compound, space group, case, theory, remark, highest optical phonon frequency at Γ [cm-1]
CdPb2Se3, #164, -, vdW-DF-C09, without LO-TO splitting, 157
Pb3S2Te, #164, -, DFT-r2SCAN, without LO-TO splitting, 222
YScO4, #8, "(010) biaxial strain, ε_∥ = +2%, ε_⊥ = 0", DFT-r2SCAN, without LO-TO splitting, 896
MgRhCuSn, #216, -, rev-vdW-DF2, without LO-TO splitting, 259
Pt2CuLi, #225, -, DFT-HSE06, without LO-TO splitting, 428
ordered LiBa0.5Ca0.5P, #164, -, PBE0, without LO-TO splitting, 414
Y2Si2Se7, #12, -, DFT-r2SCAN, without LO-TO splitting, 429
Ni6BSn2, #225, -, HSE12, without LO-TO splitting, 631
ordered Cd0.5Zn0.5S0.75Se0.25, #35, uniaxial strain ε = +2.4% along [010], DFT-PBEsol, without LO-TO splitting, 290
IrSiGe, #31, -, DFT (LDA), without LO-TO splitting, 460
Ti3Ni, Pm-3n, -, DFT-PBEsol, without LO-TO splitting, 299
LaY2NC2, #164, biaxially strained by +2% in the (0001) plane, DFT-HSE06, without LO-TO splitting, 464
MgPb3S2Se2, #25, -, DFT-PBEsol, without LO-TO splitting, 207
LaZn, Pm-3m, on the lattice of LuZn, DFT-PBEsol, without LO-TO splitting, 176
CaRuO4, I41/a, "+1% biaxial strain in the (001) plane, other dimensions held", DFT-PBEsol, without LO-TO splitting, 814
Co2Fe3, C2/m, -, DFT-r2SCAN, without LO-TO splitting, 302
ordered AgCl0.75Br0.25, #121, -, r²SCAN+D3(BJ)-ATM, without LO-TO splitting, 201
TiMnNiAl, #216, -, DFT-r2SCAN, without LO-TO splitting, 349
TiNbZn2, #123, uniaxial strain ε = +2% along [100], PET-MAD-S 1.6 (machine-learned potential), without LO-TO splitting, 289
RbReCl6, #148, biaxially strained by -0.5% in the (10-10) plane, SevenNet-0 (machine-learned potential), without LO-TO splitting, 329
Hf10PbSi, #12, lattice fixed to that of Ti10PbSi, DFT-r2SCAN, without LO-TO splitting, 343
La6AsP3Se2, C2, -, DFT-r2SCAN, without LO-TO splitting, 257
CsMg4PAs2, #123, biaxially strained by -1% in the (100) plane, DFT-PBEsol, without LO-TO splitting, 320
Ba2Co2OSe2F2, #139, -, SevenNet-l3i5 (machine-learned potential), without LO-TO splitting, 249